Simulation summary

DFT (PBEsol) gives NdCoSb2 (P4/nmm) (remark: doubtful: the cells may be in different spin or electronic states, so their differences needn't come from the stated change) an electron spin polarization in an energy window around EF of 70.82 %.
r²SCAN+rVV10 gives a neutral N vacancy in Ca2CoPtN (P4/mmm) (30-atom cell) (remark: doubtful: the run may have ended in a false, metastable or unconverged electronic or spin state) an electron spin polarization in an energy window around EF of -48.92 %, a cell spin magnetic moment of 10.83 μB and a max. atomic spin moment ms of 1.745 μB.